First-principles data

Formula	System	Functional	Remark	¹⁷O quadrupole coupling C_Q (eQV_zz/h) [MHz]
amorphous In-Zn-O with In:Zn = 2:1	O atom (bonded to 3 In at 2.07 to 2.11 Å), non-defective cell, melt-quench realization 2	HSE06 on r2SCAN geometries	such values missed their lab check; a learned potential made the glass	2.86